Simulation summary

(010) Ga2 S1 Se2 surface (Cm), film thickness 5.6 Å
functional: HSE06 hybrid DFT
theoretical lowest direct bandgap: 2.801 eV

AgBiSF2 (Cmcm), (100) surface, 3.8 Å film
functional: HSE06 hybrid DFT
theoretical lowest direct bandgap: 4.265 eV